First-principles data

Q: What does HSE06+D3(BJ) give for a neutral vacancy on the S sublattice (V$_{\mathrm{S}}$) (site 2 of 3) in TaPt$_{2}$S$_{3}$Se$_{3}$ [P3m1, trigonal] (relative to the pure elements, supercell of 36 atoms) (remark: doubtful: it includes the strain energy of another functional's geometry)?
A: The defect formation enthalpy ΔH$_{f}$ is 2.6 eV.

Q: What does PBEsol give for neutral interstitial O (O$_{\mathrm{i}}$) in Cd$_{3}$S$_{2}$Se [Immm, orthorhombic] (relative to the pure elements, supercell of 30 atoms)?
A: The defect formation enthalpy ΔH$_{f}$ is -0.9 eV.

Q: What does r²SCAN give for a neutral Ga antisite on the Ir site (Ga$_{\mathrm{Ir}}$) in ZrIrGa$_{2}$ [Cmcm, orthorhombic] (relative to the pure elements, supercell of 32 atoms) (remark: doubtful)?
A: The defect formation enthalpy ΔH$_{f}$ is 1.0 eV.

Q: What does r²SCAN give for a neutral Mg antisite on the Rh site (Mg$_{\mathrm{Rh}}$) in Mg$_{3}$RhAg$_{2}$ [P$\bar{3}$m1, trigonal] (relative to the pure elements, supercell of 48 atoms)?
A: The defect formation enthalpy ΔH$_{f}$ is 1.2 eV.